Calculated properties

## hydroxylated m-HfO₂(-111) surface (OH coverage: 2.3 nm⁻² terminal, 2.3 nm⁻² bridging), band of the bend of OH bonded to two Hf (the higher in wavenumber of 2 such; 2 modes per cell) at the reacting site before the step O-H* + SiH3(NSi2H6) → O-SiH3* + disilazane, slab model with a cell area of 1.3 nm²
r2SCAN+rVV10 results
remark: such values missed their lab check in r2SCAN+rVV10
harmonic wavenumber of the band's lowest mode: 1081 cm-1
harmonic wavenumber of the band's highest mode: 1089 cm-1

## a 4-atom Mg cluster on Mo(110), lowest form found, unreacted with the surface
DFT (PBEsol) results
remark: the same calculation in r2SCAN+rVV10 missed its lab check; a larger cell may hold a lower, longer shape
binding energy per atom against isolated adatoms (positive if bound): 0.09 eV
energy to detach one atom as an isolated adatom: 0.13 eV
energy per atom relative to the bulk metal: -0.58 eV
binding energy per atom against free atoms (positive if bound): 2.30 eV
energy to split into adsorbed clusters of 2 and 2 atoms: 0.17 eV

## ordered Hf₀.₅Zr₀.₅O₂ in Pc, La_Hf-C_O complex, polar orthorhombic phase, Hf and Zr in alternate (001) planes, charge 0, spin 1/2, on the O site with 2 Hf and 2 Zr at a mean 2.19 Å, about C1 symmetry, nucleus: Zr with 7 O at 2.00 to 2.58 Å and 1 C at 2.15 Å, 2.15 Å from the atom with the most spin
hybrid DFT (HSE06) results
remark: this charge is never the stable one; the isotropic part is numerically unsure by about 3 MHz; the isotropic part lacks core polarization
isotropic ⁹¹Zr hyperfine coupling a: 9.40 MHz

## otherwise H-covered Si(001)-2×1, those unreacted Si-H bonds that were held in place (13 per cell) around the step H2O(g) → OH* + H* (at the two atoms of one dimer (bare Si and bare Ge)), 2.4 nm² cell
finite-field PBEsol results
remark: not checked against measurements; the product may have lower forms; each bond is taken as a local mode
summed infrared intensity of their stretches (after the step, field normal to the surface): 170 km/mol

## CH₃C(CH)O on the (111) surface of platinum
optB88-vdW//rev-vdW-DF2 results
remark: the same calculation in rev-vdW-DF2 missed its lab check
formation energy (against CH4(g), H2O(g) and H2(g)): 2.68 eV

## acetylacetone (enol) adsorbed on hydroxylated monoclinic ZrO2(001), with 7.5 bridging OH per nm², molecular adsorption, coverage 0.93 nm⁻²
r2SCAN+rVV10 results
remark: at best metastable, as a reacted form is lower in r2SCAN+rVV10
net Bader charge on the adsorbate: -0.01 e
vacuum level shift on adsorption: -0.94 eV

## CH₃O adsorbates on θ-CuAl₂(101) with Al/Cu termination, periodic surface cell of 1.41 square nanometres
r2SCAN+rVV10//rev-vdW-DF2 results
remark: not checked against measurements
mean formation energy per adsorbate (0.7 per nm², against CH4(g), H2O(g) and H2(g)): -0.22 eV
mean formation energy per adsorbate (7.1 per nm², against CH4(g), H2O(g) and H2(g)): -0.15 eV

## reaction Ni(CH2CHCH2)(Cp)* → Ni(CH2CHCH)(Cp)* + H* on Ni/Si-terminated NiSi(111) precovered with 3.5 CH3 per nm², periodic surface cell of 1.16 square nanometres
rev-vdW-DF2 results
remark: this method missed its lab check on clean surfaces' barriers; the layer rearranges into a higher form than its reference, and a lower one may exist; DFT didn't follow the whole path; it binds differently on the clean surface
energy of the transition state less that on the clean surface, both relative to the gas: 0.44 eV